DFT results

t-HfO2(100) covered by tetragonal TaO2(100) | r²SCAN+rVV10 (remark: this method failed a lab check: work of separation) | separation work 1.52 J m⁻²